According to r2SCAN, an O atom (bonded to 3 In and 1 Zn; 3.17 Å from the defect) at an O vacancy holding two H (charge 0; as two H on metals; the missing O was bonded to 2 In and 1 Zn; nearest metals In at 2.0 Å, In at 2.4 Å, Zn at 3.2 Å, Ga at 3.3 Å and Ga at 3.6 Å) in InGaZnO4 in the amorphous state (remark: such values missed their lab check; a learned potential made the glass) has a C_Q(¹⁷O) of -2.12 MHz and an electric field gradient asymmetry parameter of 0.14.